Simulation summary

CuMnS2 (I-42d)
functional: r²SCAN
μ_Cu: -0.20 μ_B
μ_Mn: 3.89 μ_B
μ_S: -0.08 μ_B